Computed values

r2SCAN+rVV10 predicts that a polar o-phase (Pca21) HfO₂ (010) film with 12 layers of metal ions and vacuum on both sides (polar axis ∥ c, adsorbate-free) (remark: not checked against measurements; the k-mesh can miss a band edge) has a mean electron affinity χ of the two faces, referenced to the bulk conduction band minimum of 2.74 eV.